Calculated properties

At the DFT (r2SCAN) level, Ag segregant at the N-terminated Mo(110)/TiN(111) coincidence interface (most stable site, one solute atom per 0.98 nm², matched at 14:13 surface cells, rotated by 0.8°, TiN strained by 0.2% and -2.7%) (remark: an idealized interface, with no sites tried inside the TiN) shows a r_min(Ag–Mo) measured from the solute of 2.72 Å, a r_min(Ag–N) measured from the solute of 3.75 Å, an atoms-in-molecules (AIM) charge of the Ag solute atom of -0.63 e and a silver solute atomic volume from Voronoi analysis of 17.0 Å3.